Calculated properties

Formula  Symmetry  Functional  Remark  Energy relative to the composition-weighted average of V$_{2}$Au and Nb$_{2}$Au in their C2/m forms [meV/atom]
Nb$_{5}$V$_{3}$Au$_{4}$  P1  OFR2  doubtful: it includes the strain energy of another functional's geometry  17.75